Computed values

At the DFT-r2SCAN level, ordered Hf<sub>0.75</sub>Zr<sub>0.25</sub>O<sub>2</sub> (P1) shows an average ħω_LO of 77 meV.
At the DFT-HSE06 level, SrO<sub>2</sub> (strontium dioxide) (C2/c) shows a high-frequency dielectric constant of 2.91, an optical index n of 1.71, a birefringence magnitude of 0.128, a sub-bandgap reflectance of 0.068 and an electronic contribution to the polarizability of 4.18 Å³ per formula unit.